Relaxed structures from a DFT study of interstitial Mn in GeSi3 (P-4m2)

They can include metastable forms and reference structures, such as a clean host or a free molecule. Learned potentials proposed many of the starting structures, and made any amorphous part.

A periodic cell (Ge12MnSi36, charge +1, atomic moments summing to 3.7 μB), relaxed in r2SCAN with forces of up to 0.23 eV/Å left:
49
Lattice="-3.8855 -7.7711 -5.4926 3.8855 -7.7711 5.4926 -7.7711 3.8855 5.4926" pbc="T T T"
Si -1.936 -9.81 -2.683
Si -5.825 -5.849 -2.742
Si -1.919 -5.738 -2.69
Si -5.827 -7.775 -1.396
Si -1.939 -7.77 -1.413
Si -5.773 -3.887 -1.436
Si -1.951 -3.821 -1.355
Si -1.944 -11.728 -1.348
Ge -7.733 -3.885 -0.07
Ge -3.882 -7.778 -0.003
Ge -3.89 -3.888 0.04
Si 0.008 -13.593 1.415
Si -3.881 -9.714 1.396
Si -0.003 -9.709 1.386
Si -7.77 -5.854 1.406
Si -3.882 -5.842 1.403
Si -0.007 -5.822 1.398
Si -7.76 -1.918 1.403
Si -3.886 -1.938 1.411
Si -0.003 -1.947 1.43
Mn -9.72 -3.888 1.463
Si -5.831 -9.698 2.716
Si -1.939 -9.706 2.735
Si -5.825 -5.824 2.75
Si -1.94 -5.827 2.748
Si -5.828 -1.947 2.762
Si -1.946 -1.941 2.768
Si -5.833 -11.656 4.005
Si -5.83 -7.777 4.065
Si -1.938 -7.772 4.075
Si 1.886 -7.777 4.054
Si -5.821 -3.889 4.088
Si -1.94 -3.891 4.086
Si -5.831 0 4.077
Ge -7.743 -7.773 5.496
Ge -3.89 -7.773 5.465
Ge -0.017 -7.777 5.502
Ge -7.762 -3.872 5.483
Ge -3.882 -3.893 5.489
Ge -0.017 -3.892 5.512
Ge -7.753 0.012 5.5
Ge -3.894 -0.005 5.48
Si -3.882 -5.841 6.874
Si 0.005 -5.839 6.891
Si -3.889 -1.949 6.876
Si -1.944 -5.852 8.217
Si -5.826 -5.828 8.211
Si -5.829 -1.948 8.218
Ge -3.922 -3.892 10.91

A periodic cell (Ge12MnSi36, charge -1, atomic moments summing to 2.7 μB), relaxed in r2SCAN:
49
Lattice="-3.8855 -7.7711 -5.4926 3.8855 -7.7711 5.4926 -7.7711 3.8855 5.4926" pbc="T T T"
Si -1.94 -9.711 -2.738
Si -5.842 -5.835 -2.739
Si -1.941 -5.822 -2.734
Si -1.93 -11.655 -1.413
Si -5.831 -7.781 -1.398
Si -1.946 -7.765 -1.417
Si -5.817 -3.882 -1.422
Si -1.943 -3.884 -1.409
Ge -3.877 -11.65 -0.002
Ge -0.002 -11.624 0.02
Ge -3.877 -7.782 0.004
Ge -0.007 -7.762 0.006
Ge -7.739 -3.917 0.004
Ge -3.879 -3.879 0.001
Ge -0.005 -3.882 0.011
Ge 0.002 -0.031 0.021
Si -0.022 -13.6 1.42
Si -3.89 -9.715 1.407
Si 0.004 -9.7 1.408
Si -7.783 -5.841 1.402
Si -3.884 -5.833 1.394
Si 0.003 -5.823 1.401
Si 0.003 -1.95 1.416
Si -7.771 -1.944 1.404
Si -3.888 -1.938 1.394
Si -1.941 -9.712 2.74
Si -5.831 -5.813 2.739
Si -1.939 -5.826 2.746
Si -5.814 -9.72 2.761
Si 1.936 -9.711 2.759
Si 1.948 -5.827 2.753
Si -5.825 -1.94 2.753
Si -1.95 -1.949 2.751
Si -5.809 -11.693 4.058
Si -1.938 -7.771 4.066
Si 1.959 -7.771 4.083
Si -5.816 -7.736 4.057
Si -5.836 -3.886 4.092
Si -1.949 -3.89 4.092
Si -5.838 0.003 4.089
Mn -5.836 -9.715 5.494
Ge 0.006 -7.767 5.49
Ge -3.857 -7.749 5.495
Ge -3.892 -3.888 5.505
Ge -3.897 -0.009 5.503
Si -3.903 -5.829 6.898
Si -0.01 -5.823 6.883
Si -3.88 -1.949 6.901
Si -1.953 -5.841 8.232

A periodic cell (Ge12MnSi36, atomic moments summing to 3 μB), relaxed in r2SCAN:
49
Lattice="-3.8855 -7.7711 -5.4926 3.8855 -7.7711 5.4926 -7.7711 3.8855 5.4926" pbc="T T T"
Si -1.939 -9.691 -2.721
Si -5.815 -5.827 -2.71
Si -1.956 -5.797 -2.728
Si -1.952 -11.635 -1.385
Si -5.808 -7.749 -1.365
Si -1.966 -7.741 -1.404
Si -1.923 -3.83 -1.354
Si -5.832 -3.869 -1.34
Ge -3.883 -11.63 0.033
Ge -0.001 -11.643 0.019
Ge -3.87 -7.753 0.043
Ge -7.761 -7.746 0.027
Ge -7.791 -3.853 0.046
Ge 0.027 -3.869 0.037
Ge -3.865 -3.865 0.102
Si -0.015 -13.659 1.381
Si -3.872 -9.695 1.435
Si 0.008 -9.62 1.391
Si -7.764 -5.81 1.427
Si -3.875 -5.824 1.446
Si 0.003 -5.816 1.43
Si -7.769 -1.899 1.434
Si -3.869 -1.897 1.437
Si 0.003 -1.925 1.43
Mn 0.02 -11.652 2.762
Si -5.823 -9.679 2.77
Si -1.927 -9.674 2.784
Si -5.822 -5.807 2.775
Si -1.931 -5.802 2.784
Si 1.948 -5.802 2.767
Si -5.817 -1.905 2.772
Si -1.929 -1.911 2.785
Si -5.814 -11.631 4.081
Si -5.818 -7.742 4.118
Si -1.922 -7.744 4.121
Si 1.932 -7.748 4.091
Si -5.807 -3.855 4.096
Si -1.934 -3.857 4.109
Si -5.811 0.031 4.108
Ge -3.871 -7.742 5.518
Ge 0.015 -7.739 5.525
Ge -3.875 -3.859 5.517
Ge -7.773 -3.824 5.462
Si -3.87 -5.8 6.907
Si 0.021 -5.802 6.915
Si -3.879 -1.918 6.914
Si -5.811 -5.787 8.245
Si -1.926 -5.807 8.254
Ge -3.876 -3.914 10.957

A periodic cell (Ge12MnSi36, charge +2, atomic moments summing to 4.3 μB), relaxed in r2SCAN with forces of up to 0.24 eV/Å left:
49
Lattice="-3.8855 -7.7711 -5.4926 3.8855 -7.7711 5.4926 -7.7711 3.8855 5.4926" pbc="T T T"
Si -1.939 -9.804 -2.678
Si -5.832 -5.853 -2.749
Si -1.936 -5.745 -2.682
Si -5.744 -3.883 -1.465
Si -5.834 -7.774 -1.398
Si -1.944 -7.772 -1.357
Si -1.939 -3.811 -1.351
Si -1.95 -11.735 -1.344
Ge -7.689 -3.898 -0.086
Ge -3.908 -7.773 0.011
Ge -3.886 -3.887 0.032
Si -0.005 -13.581 1.399
Si -3.883 -9.72 1.394
Si -0.004 -9.709 1.394
Si -7.753 -5.861 1.394
Si -3.881 -5.835 1.403
Si -0.014 -5.832 1.403
Si -0.015 -1.956 1.408
Si -7.75 -1.924 1.384
Si -3.885 -1.935 1.398
Mn -9.683 -3.891 1.463
Si -5.83 -9.699 2.727
Si -1.943 -9.694 2.73
Si -5.819 -5.824 2.75
Si -1.947 -5.828 2.751
Si -5.82 -1.959 2.753
Si -1.954 -1.938 2.762
Si -5.825 -11.658 4.034
Si 1.868 -7.771 4.048
Si -5.83 -7.773 4.07
Si -1.948 -7.77 4.08
Si -5.817 -3.891 4.085
Si -1.94 -3.889 4.081
Si -5.831 -0.008 4.074
Ge 3.822 -7.77 5.422
Ge -7.747 -7.758 5.491
Ge -3.895 -7.758 5.472
Ge -0.027 -7.77 5.503
Ge -7.744 -3.881 5.491
Ge -3.878 -3.889 5.483
Ge -0.024 -3.89 5.509
Ge -7.745 -0.008 5.498
Ge -3.9 -0.023 5.482
Si -3.879 -5.826 6.88
Si 0.001 -5.832 6.89
Si -3.886 -1.958 6.883
Si -5.823 -5.823 8.211
Si -1.944 -5.849 8.227
Si -5.829 -1.947 8.213

A periodic cell (Ge24MnSi72, charge +1, atomic moments summing to 3.6 μB), relaxed in r2SCAN with forces of up to 0.13 eV/Å left:
97
Lattice="7.7711 0 -10.9852 3.8855 11.6566 -5.4926 7.7711 3.8855 10.9852" pbc="T T T"
Si 9.733 7.763 -12.399
Si 9.733 11.661 -12.393
Si 13.601 11.661 -12.39
Ge 11.657 7.771 -10.98
Ge 11.665 11.657 -10.987
Si 7.767 9.633 -9.653
Si 7.773 1.962 -9.569
Si 7.775 5.809 -9.575
Si 11.656 5.838 -9.574
Si 11.656 9.725 -9.583
Si 15.543 13.603 -9.587
Si 9.715 1.949 -8.233
Si 9.716 5.826 -8.238
Si 9.712 9.698 -8.248
Si 13.599 9.709 -8.239
Mn 7.774 11.648 -8.239
Si 13.606 13.598 -8.241
Si 5.841 3.892 -6.901
Si 9.713 3.892 -6.887
Si 5.834 7.774 -6.89
Si 9.701 7.769 -6.889
Si 13.594 7.77 -6.893
Si 13.611 11.657 -6.902
Si 5.779 11.648 -6.809
Si 9.738 11.685 -6.847
Ge 7.773 3.889 -5.492
Ge 11.658 3.886 -5.494
Ge 7.769 7.764 -5.488
Ge 11.651 7.769 -5.501
Ge 11.694 11.653 -5.472
Ge 15.548 11.653 -5.494
Ge 7.763 11.651 -5.409
Si 7.788 1.947 -4.1
Si 3.92 2.021 -4.135
Si 3.89 5.848 -4.084
Si 7.768 5.83 -4.082
Si 11.654 5.832 -4.094
Si 3.884 9.707 -4.079
Si 7.768 9.688 -4.064
Si 11.649 9.703 -4.086
Si 15.54 9.713 -4.092
Si 11.655 13.614 -4.085
Si 15.541 13.601 -4.093
Si 5.863 1.978 -2.755
Si 13.599 5.827 -2.754
Si 13.597 9.697 -2.756
Si 13.602 13.595 -2.752
Si 1.946 1.934 -2.749
Si 5.828 5.83 -2.742
Si 9.715 5.826 -2.748
Si 5.824 9.708 -2.738
Si 9.716 9.706 -2.738
Si 9.719 13.599 -2.739
Si 17.478 13.595 -2.748
Si 1.957 3.883 -1.398
Si 5.827 3.898 -1.39
Si 9.708 3.887 -1.405
Si 13.575 3.886 -1.416
Si 5.827 7.772 -1.393
Si 9.713 7.766 -1.396
Si 13.597 7.766 -1.403
Si 13.576 11.648 -1.421
Si 9.711 11.656 -1.399
Ge 15.539 11.58 -0.058
Ge 3.891 3.893 0.007
Ge 7.773 3.89 -0.002
Ge 11.645 3.883 -0.001
Ge 15.472 3.89 0.034
Ge 7.772 7.768 0.001
Ge 11.657 7.768 -0.001
Ge 15.543 7.762 -0.015
Ge 7.768 11.657 -0.004
Ge 11.654 11.652 0
Si 3.889 1.972 1.425
Si 7.769 5.831 1.406
Si 11.656 5.83 1.401
Si 7.763 9.718 1.397
Si 11.653 9.714 1.402
Si 11.656 13.604 1.398
Si 5.83 5.825 2.747
Si 9.715 5.824 2.74
Si 13.595 5.83 2.744
Si 9.705 9.716 2.734
Si 13.596 9.717 2.739
Si 9.714 13.592 2.742
Si 13.599 13.594 2.739
Si 5.828 3.888 4.093
Si 9.698 3.884 4.086
Si 9.691 7.775 4.074
Si 9.713 11.655 4.088
Ge 11.645 7.831 5.444
Ge 7.767 3.882 5.49
Ge 11.658 3.882 5.457
Ge 7.767 7.767 5.493
Ge 11.654 11.663 5.483
Si 7.774 5.821 6.893
Si 9.714 9.702 8.227

A periodic cell (Ge24MnSi72, atomic moments summing to 3.1 μB), relaxed in r2SCAN with forces of up to 0.17 eV/Å left:
97
Lattice="7.7711 0 -10.9852 3.8855 11.6566 -5.4926 7.7711 3.8855 10.9852" pbc="T T T"
Si 9.73 7.769 -12.4
Si 9.725 11.657 -12.383
Si 13.596 11.657 -12.388
Ge 11.655 7.768 -10.979
Ge 11.66 11.647 -10.983
Si 7.768 1.961 -9.57
Si 7.778 5.836 -9.584
Si 11.652 5.834 -9.57
Si 7.778 9.666 -9.578
Si 11.658 9.716 -9.577
Si 15.537 13.604 -9.582
Si 5.826 1.936 -8.233
Si 9.711 1.944 -8.232
Si 9.712 5.821 -8.235
Si 9.734 9.67 -8.231
Si 13.599 9.71 -8.24
Mn 7.768 11.661 -8.248
Si 13.597 13.594 -8.239
Si 5.846 3.895 -6.909
Si 9.71 3.886 -6.883
Si 5.831 7.762 -6.88
Si 9.711 7.757 -6.882
Si 13.595 7.77 -6.89
Si 9.72 11.641 -6.852
Si 13.607 11.655 -6.898
Si 5.795 11.634 -6.825
Ge 7.77 3.88 -5.482
Ge 11.656 3.886 -5.489
Ge 3.885 7.778 -5.49
Ge 7.773 7.759 -5.487
Ge 11.654 7.766 -5.49
Ge 11.678 11.661 -5.481
Ge 15.549 11.653 -5.492
Ge 7.761 11.643 -5.41
Si 3.9 2.047 -4.16
Si 7.764 1.935 -4.085
Si 3.882 5.846 -4.074
Si 7.767 5.83 -4.079
Si 11.661 5.831 -4.081
Si 3.888 9.72 -4.081
Si 7.768 9.685 -4.059
Si 11.651 9.711 -4.085
Si 15.541 9.712 -4.088
Si 11.654 13.616 -4.08
Si 15.54 13.602 -4.087
Si 1.978 1.928 -2.755
Si 5.813 1.947 -2.762
Si 13.596 9.707 -2.75
Si 5.825 5.818 -2.739
Si 9.715 5.823 -2.746
Si 13.605 5.823 -2.747
Si 5.823 9.7 -2.736
Si 9.716 9.703 -2.736
Si 13.601 13.601 -2.746
Si 17.483 13.599 -2.75
Si 1.953 3.873 -1.398
Si 5.817 3.877 -1.399
Si 9.705 3.885 -1.402
Si 13.581 3.886 -1.411
Si 5.823 7.764 -1.392
Si 9.715 7.765 -1.392
Si 13.598 7.768 -1.401
Si 9.713 11.656 -1.399
Si 13.586 11.659 -1.413
Ge 3.886 3.886 0.009
Ge 7.763 3.886 -0.007
Ge 11.646 3.882 -0.001
Ge 15.495 3.894 0.018
Ge 7.769 7.765 0.002
Ge 11.66 7.765 0.004
Ge 15.544 7.77 -0.006
Ge 15.545 11.64 -0.036
Ge 7.767 11.658 -0.006
Ge 11.656 11.655 0.001
Si 3.884 1.962 1.424
Si 7.768 5.828 1.407
Si 11.656 5.827 1.41
Si 7.763 9.721 1.398
Si 11.655 9.716 1.406
Si 11.658 13.602 1.408
Si 5.827 5.824 2.749
Si 9.71 5.821 2.745
Si 9.706 9.718 2.734
Si 13.604 9.719 2.734
Si 9.712 13.595 2.741
Si 5.83 1.944 2.754
Si 13.585 13.57 2.761
Si 5.828 3.889 4.098
Si 9.708 3.888 4.099
Si 9.69 7.778 4.072
Si 9.717 11.658 4.092
Ge 11.653 7.844 5.431
Ge 7.769 3.88 5.496
Ge 11.661 3.9 5.477
Ge 7.768 7.762 5.496
Si 7.788 5.82 6.906
Si 9.711 9.697 8.239

A periodic cell (Ge12MnSi36, charge +2, net moment 5 μB), relaxed in HSE06:
49
Lattice="-3.8855 -7.7711 -5.4926 3.8855 -7.7711 5.4926 -7.7711 3.8855 5.4926" pbc="T T T"
Si -1.941 -9.711 -2.732
Si -5.903 -5.832 -2.684
Si -1.943 -5.827 -2.701
Si -1.961 -11.666 -1.418
Si -5.827 -7.794 -1.389
Si -1.941 -7.785 -1.39
Si -5.809 -3.861 -1.404
Si -1.938 -3.869 -1.394
Ge -0.037 -11.619 0.004
Ge -7.763 -7.777 0.009
Ge -3.887 -7.769 0.003
Ge -0.002 -7.763 0.007
Ge -7.743 -3.916 0.004
Ge -3.879 -3.89 0.007
Ge -0.004 -3.887 0.012
Ge -0.036 -0.031 0.011
Si -3.868 -9.714 1.387
Si 0.01 -9.694 1.411
Si -7.789 -5.847 1.408
Si -3.858 -5.833 1.387
Si -0.009 -5.828 1.4
Si 0.009 -1.959 1.421
Si -3.862 -1.945 1.386
Si -0.084 -13.594 1.474
Si -7.692 -1.947 1.47
Si -5.827 -9.714 2.701
Si -1.941 -9.712 2.738
Si 1.93 -5.826 2.74
Si -5.816 -5.75 2.691
Si 1.942 -9.713 2.757
Si -1.939 -5.824 2.754
Si -5.75 -1.943 2.796
Si -1.939 -1.946 2.75
Si -5.829 -11.742 4.021
Si -5.83 -7.683 4.017
Si -1.923 -7.778 4.069
Si 1.929 -7.759 4.072
Si -5.824 -3.883 4.119
Si -1.939 -3.885 4.085
Si -5.828 -0.003 4.12
Mn -5.845 -9.708 5.462
Ge 0.002 -7.777 5.493
Ge -3.851 -7.749 5.49
Ge -3.868 -3.885 5.495
Ge -0.006 -3.881 5.49
Si -3.908 -5.817 6.894
Si 0.004 -5.828 6.863
Si -3.909 -1.948 6.891
Si -1.942 -5.904 8.188

A periodic cell (Ge12MnSi36, charge +1, net moment 4 μB), relaxed in HSE06:
49
Lattice="-3.8855 -7.7711 -5.4926 3.8855 -7.7711 5.4926 -7.7711 3.8855 5.4926" pbc="T T T"
Si -1.943 -9.715 -2.728
Si -5.878 -5.824 -2.712
Si -1.939 -5.831 -2.686
Si -1.95 -11.67 -1.413
Si -5.828 -7.779 -1.395
Si -1.942 -7.785 -1.387
Si -5.82 -3.863 -1.407
Si -1.938 -3.872 -1.39
Ge -3.889 -11.645 -0.001
Ge -0.014 -11.643 -0.001
Ge -7.766 -7.77 0.01
Ge -3.887 -7.772 0.004
Ge -0.002 -7.775 0.012
Ge -7.757 -3.896 0
Ge -3.884 -3.883 0.005
Ge -0.001 -3.881 0.015
Ge -0.037 -0.046 0.005
Si -3.884 -9.707 1.398
Si 0.011 -9.716 1.407
Si -7.794 -5.83 1.402
Si -3.872 -5.828 1.388
Si -0.001 -5.829 1.394
Si 0.002 -1.956 1.427
Si -3.872 -1.942 1.392
Si -0.044 -13.629 1.461
Si -7.728 -1.917 1.466
Si -5.829 -9.715 2.733
Si -1.942 -9.711 2.735
Si 1.946 -9.721 2.75
Si -5.829 -5.764 2.703
Si -1.937 -5.819 2.743
Si -5.778 -1.938 2.784
Si -1.947 -1.945 2.756
Si -5.854 -11.725 4.036
Si -5.812 -7.695 4.024
Si -1.923 -7.769 4.059
Si 1.935 -7.773 4.068
Si -5.829 -3.883 4.111
Si -1.945 -3.887 4.089
Si -5.829 0.003 4.112
Mn -5.822 -9.715 5.488
Ge 0.003 -7.776 5.487
Ge -3.847 -7.745 5.47
Ge -3.879 -3.889 5.498
Si -3.895 -5.831 6.889
Si 0.004 -5.825 6.861
Si -3.893 -1.948 6.891
Si -1.935 -5.88 8.199
Si -5.832 -1.946 8.232

A periodic cell (Ge12MnSi36, net moment 3 μB), relaxed in HSE06:
49
Lattice="-3.8855 -7.7711 -5.4926 3.8855 -7.7711 5.4926 -7.7711 3.8855 5.4926" pbc="T T T"
Si -1.939 -9.722 -2.721
Si -5.864 -5.818 -2.724
Si -1.949 -5.828 -2.696
Si -1.929 -11.671 -1.401
Si -5.824 -7.775 -1.402
Si -1.949 -7.78 -1.397
Si -5.816 -3.865 -1.411
Si -1.935 -3.879 -1.394
Ge -3.879 -11.643 0.005
Ge -7.763 -7.781 0.01
Ge -3.887 -7.782 0.007
Ge -0.008 -7.781 0.007
Ge -7.739 -3.938 0.006
Ge -3.877 -3.88 0.004
Ge 0.007 -3.892 0.011
Ge -0.039 -0.065 0.018
Si -0.037 -13.651 1.443
Si -3.897 -9.708 1.417
Si 0.013 -9.723 1.401
Si -7.792 -5.848 1.405
Si -3.877 -5.829 1.385
Si -0.001 -5.84 1.393
Si -7.759 -1.951 1.426
Si 0.007 -1.971 1.428
Si -3.882 -1.938 1.396
Si -1.939 -9.708 2.735
Si -5.831 -5.751 2.709
Si -1.94 -5.821 2.741
Si 1.94 -5.83 2.743
Si -5.834 -9.679 2.77
Si 1.944 -9.72 2.753
Si -5.811 -1.912 2.766
Si -1.947 -1.947 2.756
Si -5.796 -7.67 4.015
Si -5.837 -11.717 4.069
Si -1.932 -7.767 4.062
Si 1.937 -7.772 4.071
Si -5.84 -3.855 4.097
Si -1.944 -3.89 4.094
Si -5.822 0.027 4.102
Mn -5.821 -9.712 5.483
Ge -7.746 -7.773 5.49
Ge -0.001 -7.775 5.489
Ge -3.86 -7.747 5.474
Ge -3.89 -3.883 5.497
Si -3.903 -5.826 6.881
Si -0.002 -5.824 6.867
Si -3.887 -1.95 6.899
Si -1.946 -5.845 8.203

A periodic cell (Ge12MnSi36, charge -1, net moment 2 μB), relaxed in HSE06 with forces of up to 0.12 eV/Å left:
49
Lattice="-3.8855 -7.7711 -5.4926 3.8855 -7.7711 5.4926 -7.7711 3.8855 5.4926" pbc="T T T"
Si -1.946 -9.69 -2.719
Si -5.805 -5.821 -2.696
Si -1.936 -5.809 -2.71
Si -1.951 -11.637 -1.396
Si -5.804 -7.748 -1.373
Si -1.962 -7.748 -1.395
Si -1.902 -3.851 -1.352
Si -5.866 -3.871 -1.336
Ge -3.879 -11.636 0.029
Ge -7.755 -7.756 0.027
Ge -3.87 -7.755 0.044
Ge -7.809 -3.851 0.052
Ge 0.037 -3.857 0.059
Ge -3.871 -3.849 0.075
Si 0.006 -13.62 1.372
Si -3.854 -9.7 1.428
Si 0.01 -9.656 1.36
Si -7.769 -5.815 1.426
Si -3.879 -5.81 1.424
Si 0 -5.819 1.439
Si -7.775 -1.903 1.434
Si -3.879 -1.898 1.442
Si -0.001 -1.896 1.434
Mn 0.024 -11.642 2.784
Si -5.808 -9.677 2.76
Si -1.915 -9.678 2.786
Si 1.953 -9.683 2.772
Si -5.814 -5.813 2.765
Si -1.942 -5.804 2.78
Si 1.947 -5.809 2.773
Si -5.821 -1.904 2.772
Si -1.935 -1.909 2.784
Si -5.833 -11.627 4.079
Si 1.916 -7.753 4.093
Si -5.791 -7.744 4.104
Si -1.917 -7.746 4.114
Si -5.815 -3.864 4.094
Si -1.937 -3.857 4.104
Si -5.811 0.031 4.108
Ge -7.752 -7.759 5.456
Ge 3.874 -7.772 5.477
Ge -3.856 -7.741 5.522
Ge 0.008 -7.735 5.539
Ge -3.878 -3.861 5.515
Ge -7.771 -3.831 5.484
Si -3.891 -5.799 6.911
Si 0.028 -5.798 6.93
Si -3.881 -1.926 6.921
Si -1.936 -5.806 8.252

A periodic cell (Ge12MnSi36, charge +3), relaxed in HSE06 with forces of up to 0.11 eV/Å left:
49
Lattice="-3.8855 -7.7711 -5.4926 3.8855 -7.7711 5.4926 -7.7711 3.8855 5.4926" pbc="T T T"
Si -5.83 -5.859 -2.753
Si -1.945 -9.782 -2.743
Si -5.837 -7.775 -1.388
Si -1.944 -7.766 -1.397
Si -5.777 -3.894 -1.434
Si -1.948 -11.705 -1.339
Si -1.947 -3.844 -1.338
Ge -7.731 -3.889 -0.07
Ge -3.887 -7.776 -0.031
Ge -3.894 -3.894 0.023
Si 0.004 -13.599 1.421
Si -3.883 -9.717 1.407
Si -0.01 -9.721 1.403
Si -7.768 -5.838 1.42
Si -3.881 -5.843 1.411
Si -0.015 -5.828 1.401
Si -7.76 -1.94 1.413
Si -3.888 -1.935 1.411
Si -0.013 -1.934 1.423
Mn -9.704 -3.894 1.503
Si -5.824 -9.692 2.737
Si -1.947 -9.703 2.73
Si -5.819 -5.813 2.743
Si -1.945 -5.834 2.739
Si -9.704 -1.875 2.749
Si -5.821 -1.967 2.752
Si -1.954 -1.933 2.754
Si -5.833 -11.657 4.062
Si -5.825 -7.762 4.078
Si -1.944 -7.774 4.091
Si 1.884 -7.77 4.061
Si -5.807 -3.891 4.105
Si -1.943 -3.889 4.086
Si -5.826 -0.012 4.081
Ge -7.74 -7.775 5.476
Ge -3.892 -7.777 5.466
Ge -0.017 -7.769 5.487
Ge -7.757 -3.889 5.46
Ge -3.871 -3.889 5.487
Ge -0.023 -3.882 5.489
Ge -7.741 0.006 5.483
Ge -3.9 0.004 5.472
Si -3.871 -5.838 6.898
Si 0.006 -5.831 6.899
Si -3.876 -1.942 6.896
Si -5.823 -5.843 8.201
Si -1.931 -5.849 8.231
Si -5.828 -1.93 8.195
Ge -3.924 -3.887 10.91

A periodic cell (Ge12MnSi36, charge +3, net moment 4 μB), relaxed in HSE06 with forces of up to 0.23 eV/Å left:
49
Lattice="-3.8855 -7.7711 -5.4926 3.8855 -7.7711 5.4926 -7.7711 3.8855 5.4926" pbc="T T T"
Si -1.936 -9.835 -2.678
Si -5.846 -5.855 -2.75
Si -1.936 -5.715 -2.683
Si -5.738 -3.882 -1.461
Si -5.83 -7.779 -1.391
Si -1.945 -11.747 -1.322
Si -1.937 -7.774 -1.347
Si -1.93 -3.802 -1.329
Ge -7.683 -3.891 -0.105
Ge -3.902 -7.776 0.002
Ge -3.881 -3.884 0.026
Si -0.019 -13.583 1.413
Si -3.885 -9.719 1.401
Si -0.009 -9.716 1.402
Si -7.743 -5.862 1.403
Si -3.871 -5.837 1.405
Si -0.01 -5.827 1.406
Si -0.022 -1.961 1.417
Si -7.744 -1.917 1.396
Si -3.887 -1.932 1.405
Mn -9.697 -3.893 1.463
Si -5.83 -9.697 2.722
Si -1.947 -9.69 2.728
Si -5.808 -5.816 2.741
Si -1.939 -5.827 2.744
Si -5.816 -1.958 2.748
Si -1.958 -1.941 2.756
Si -5.829 -11.66 4.031
Si 1.86 -7.772 4.033
Si -5.832 -7.767 4.069
Si -1.952 -7.766 4.09
Si -5.821 -3.889 4.097
Si -1.944 -3.891 4.091
Si -5.828 -0.011 4.078
Ge 3.804 -7.77 5.395
Ge -7.739 -7.767 5.489
Ge -3.901 -7.763 5.461
Ge -0.023 -7.768 5.49
Ge -7.745 -3.883 5.494
Ge -3.879 -3.89 5.48
Ge -0.026 -3.89 5.503
Ge -7.733 -0.003 5.493
Ge -3.898 -0.015 5.471
Si -3.883 -5.834 6.884
Si -0.01 -5.833 6.896
Si -3.882 -1.951 6.884
Si -1.951 -5.853 8.222
Si -5.825 -5.834 8.205
Si -5.825 -1.936 8.205

A periodic cell (Ge12MnSi36, charge -3), relaxed in HSE06 with forces of up to 0.13 eV/Å left:
49
Lattice="-3.8855 -7.7711 -5.4926 3.8855 -7.7711 5.4926 -7.7711 3.8855 5.4926" pbc="T T T"
Si -1.939 -9.711 -2.729
Si -5.844 -5.841 -2.739
Si -1.925 -3.906 -1.453
Si -1.91 -11.664 -1.396
Si -5.857 -7.769 -1.412
Si -1.964 -7.741 -1.434
Si -5.819 -3.889 -1.421
Ge -3.862 -11.661 0.036
Ge -3.9 -7.759 0.006
Ge -7.774 -3.895 0.003
Ge -3.852 -3.89 -0.012
Ge -7.76 -7.784 0.06
Si -0.05 -13.578 1.446
Si -3.921 -9.697 1.426
Si 0.008 -9.726 1.391
Si -7.775 -5.833 1.427
Si -3.896 -5.817 1.41
Si 0.002 -5.82 1.396
Si -7.738 -1.95 1.396
Si -3.886 -1.943 1.396
Si 0.011 -1.908 1.403
Si -1.942 -9.734 2.727
Si -1.942 -5.816 2.746
Si -9.707 -1.942 2.69
Si -1.936 -1.943 2.748
Si -5.842 -9.712 2.801
Si -5.813 -5.802 2.76
Si -5.816 -1.934 2.761
Si -5.835 -11.653 4.036
Si -5.85 -7.744 3.979
Si -1.968 -7.789 4.06
Si 1.943 -7.765 4.068
Si -5.817 -3.874 4.091
Si -1.92 -3.883 4.091
Si -5.798 -0.009 4.102
Ge -7.765 -11.622 5.496
Ge -7.728 -7.779 5.493
Ge -3.908 -7.792 5.472
Ge -0.012 -7.78 5.499
Ge -7.774 -3.88 5.486
Ge -3.869 -3.916 5.515
Ge -7.757 0.022 5.492
Mn -5.848 -9.69 5.559
Si -3.895 -5.874 6.896
Si -0.025 -5.855 6.904
Si -3.874 -1.969 6.93
Si -5.824 -5.837 8.235
Si -5.821 -1.934 8.236
Si -1.954 -5.843 8.266

A periodic cell (Ge12MnSi36, charge -2, net moment 1 μB), relaxed in HSE06 with forces of up to 0.13 eV/Å left:
49
Lattice="-3.8855 -7.7711 -5.4926 3.8855 -7.7711 5.4926 -7.7711 3.8855 5.4926" pbc="T T T"
Si -1.954 -9.694 -2.715
Si -5.798 -5.811 -2.706
Si -1.931 -5.809 -2.707
Si -1.955 -11.634 -1.405
Si -5.802 -7.733 -1.38
Si -1.957 -7.744 -1.399
Si -1.903 -3.855 -1.345
Si -5.862 -3.848 -1.348
Ge -3.871 -11.632 0.041
Ge -7.752 -7.757 0.028
Ge -3.867 -7.749 0.038
Ge -7.795 -3.873 0.059
Ge 0.041 -3.86 0.061
Ge -3.877 -3.844 0.077
Si 0.019 -13.617 1.37
Si -3.853 -9.689 1.43
Si -0.009 -9.653 1.378
Si -7.78 -5.83 1.445
Si -3.872 -5.804 1.428
Si 0.001 -5.822 1.432
Si -7.774 -1.909 1.428
Si -3.884 -1.898 1.445
Si -0.006 -1.897 1.432
Mn 0.021 -11.653 2.78
Si -5.804 -9.683 2.768
Si -1.92 -9.68 2.796
Si 1.943 -9.688 2.771
Si -5.812 -5.813 2.764
Si -1.931 -5.799 2.782
Si 1.948 -5.806 2.766
Si -5.822 -1.909 2.772
Si -1.939 -1.904 2.789
Si -5.829 -11.631 4.092
Si 1.908 -7.754 4.08
Si -5.801 -7.744 4.1
Si -1.92 -7.742 4.111
Si -5.808 -3.861 4.081
Si -1.928 -3.855 4.108
Si -5.812 0.032 4.107
Ge -7.759 -7.753 5.456
Ge -3.859 -7.753 5.516
Ge 3.865 -7.772 5.474
Ge 0.007 -7.734 5.538
Ge -3.875 -3.864 5.516
Ge -7.763 -3.838 5.477
Si -3.893 -5.808 6.91
Si 0.024 -5.795 6.932
Si -3.877 -1.925 6.924
Si -1.935 -5.805 8.254
